First-principles data

MoS2(0001) (P63/mmc) on RbO(011) (Immm), fit 2 by r2SCAN+rVV10 -> work of separation 0.379 J/m², shortest distance across 3.30 Å, interface dipole 2.78 eV
Ba2ZnO3(001) (C2/c) on VFeSb(100) (F-43m) by r2SCAN+rVV10 -> work of separation 1.60 J/m², shortest distance across 1.78 Å, interface dipole -1.88 eV
VSi2/AlSb(001) contact by r2SCAN with HSE06 band edges (remark: this method failed a lab check: a barrier's change between two contacts on one III–V crystal; this method failed a lab check: a barrier's change between two nitrides or other such compounds on Si or Ge) -> electron barrier 1.10 eV, hole barrier 0.473 eV
P-3m1 CaI2(0001) on P63/mmc MoSe2(0001) by r2SCAN+rVV10 -> work of separation 0.214 J/m², shortest distance across 3.79 Å, interface dipole -0.0940 eV
Rb2SnCl6(111) (Fm-3m) covered by Fe(111) (Im-3m) by r2SCAN+rVV10 with HSE06 band edges (remark: this method failed a lab check: a barrier's change between two metals on one substrate) -> electron barrier -0.311 eV, hole barrier 4.09 eV
InOF(101) (Fddd)/KDyS2(10-14) (R-3m) heterointerface by r2SCAN+rVV10 with HSE06 band edges (remark: 4f levels left out) -> valence offset (film less substrate) -2.40 eV, conduction offset (film less substrate) -2.42 eV
LaZn(100) (Pm-3m) on Ti3Al(10-10) (P63/mmc) by r2SCAN+rVV10 -> work of separation 3.02 J/m², shortest distance across 2.52 Å, contact potential 0.477 eV
Pn-3m Cu2O(110) on Pnma Sr3SiO(100) by r2SCAN+rVV10 with HSE06 band edges -> valence offset (film less substrate) -1.75 eV, conduction offset (film less substrate) -0.477 eV
Fm-3m ThN(111) on C2/m Lu2Si2O7(110), fit 2 by r2SCAN+rVV10 with HSE06 band edges (remark: this method failed a lab check: a barrier's change between two metals on one substrate) -> electron barrier 2.68 eV, hole barrier 4.05 eV
P63/mmc Zr2InN(10-10) on I-42d CuInS2(101) by r2SCAN+rVV10 with HSE06 band edges (remark: this method failed a lab check: a barrier's change between two metals on one substrate) -> electron barrier 0.417 eV, hole barrier 0.771 eV
CuPd(110) on Al2O3(100) (β-gallia structure) by r2SCAN+rVV10 -> spacing 2.40 Å
PtO2(010) (Pnnm) on BN(0001) (P63/mmc) by r2SCAN+rVV10 -> work of separation 0.350 J/m², shortest distance across 2.71 Å, interface dipole 1.37 eV
Zr5CuBi3 in P63/mcm by r2SCAN -> work of adhesion to MgO(001) by r2SCAN 0.47 J/m², energy of the interface with MgO(001) by r2SCAN 1.66 J/m², wetting ratio with MgO(001) by r2SCAN 0.23
La2O3(0001) (P-3m1) covered by Cu2GeTe3(010) (Imm2) by r2SCAN+rVV10 with HSE06 band edges (remark: this method failed a lab check: a barrier's change between two metals on one substrate) -> electron barrier 2.80 eV, hole barrier 2.48 eV
TaS2(0001) (P63/mmc) on Sr2Nb2O7(010) (Cmc21) by r2SCAN+rVV10 -> shortest distance across 3.02 Å, interface dipole -0.267 eV
WC(10-10) (P-6m2) on ScTaO4(110) (P2/c), fit 2 by r2SCAN+rVV10 (remark: this method failed a lab check: work of separation) -> work of separation 1.10 J/m²
Ag3PS4(110) (Pmn21) on AlN(10-10) (P63mc) by r2SCAN+rVV10 -> work of separation 1.17 J/m², shortest distance across 2.16 Å, interface dipole 0.294 eV
CuAl(001) (C2/m) on NiSi(111) (Pnma) by r2SCAN+rVV10 -> work of separation 3.25 J/m², shortest distance across 2.26 Å, contact potential -0.0870 eV
SrPd2Bi2 intermetallic in P21/m by r2SCAN+rVV10 -> calculated band gap 0.0 eV [lab value: SrPd2Bi2 (CaBe2Ge2 type, P4/nmm): band gap 0 eV (a metal, no gap)]
Ga0.25In0.75As/In0.5Ga0.5As0.5P0.5 on In0.5Al0.5As(001) by HSE06 + spin-orbit coupling -> electron barrier from the first layer into the second 0.384 eV, hole barrier from the first layer into the second 0.199 eV, calculated first layer's gap 0.450 eV, calculated second layer's gap 1.03 eV
Li(100) (Im-3m) on ZrIr3(100) (Pm-3m) by r2SCAN+rVV10 -> work of separation 3.36 J/m², shortest distance across 2.55 Å, contact potential -2.22 eV
Fm-3m Pt(100) on Fdd2 Y3Ge5(010), fit 3 by r2SCAN+rVV10 -> work of separation 3.99 J/m², shortest distance across 2.40 Å, contact potential 1.80 eV
Ta3AlC2(0001) (P63/mmc) on CoCr2O4(111) (Fd-3m) by r2SCAN+rVV10 (remark: this method failed a lab check: work of separation) -> work of separation 2.91 J/m²
Ti5Si3(10-10) (P63/mcm) on As2Te3(001) (C2/m) by r2SCAN+rVV10 (remark: this method failed a lab check: work of separation) -> work of separation 3.10 J/m²
PtGe(001) (Pnma) on Ir3Si(001) (I4/mcm) by r2SCAN+rVV10 -> work of separation 3.51 J/m², shortest distance across 2.41 Å, contact potential -0.514 eV
NiAl(110) contact to monolayer arsenene by r2SCAN+rVV10 (remark: the sheet didn't stay whole) -> unrelaxed work of separation 1.36 J/m², spacing 2.34 Å, work function of the contact 4.90 eV, change of vacuum level on adding the sheet -0.643 eV
ZnBe3Te4 in P-43m by r2SCAN -> bulk modulus 57 GPa
F-43m BeTe(110) on I4/mmm Ba4As2O(001) by r2SCAN+rVV10 -> work of separation 0.403 J/m², shortest distance across 2.10 Å, interface dipole 0.985 eV
InN(11-20) (P63mc) on V2Se9(110) (C2/c) by r2SCAN+rVV10 -> work of separation 1.11 J/m², shortest distance across 1.80 Å, interface dipole -0.262 eV
HfC(100) (Fm-3m) on CaO(100) (Fm-3m) by r2SCAN+rVV10 -> shortest distance across 2.35 Å, interface dipole 2.72 eV
W0.5Mo0.5S2/PtSe2 bilayer by r2SCAN+rVV10 -> binding energy 16.0 meV/Å², spacing 3.41 Å, interface dipole 0.0342 eV
RbY(SeO3)2 in Pnma by r2SCAN -> density 4.04 g/cm³, energy above competing phases -35 meV/atom, cohesive energy 4.63 eV/atom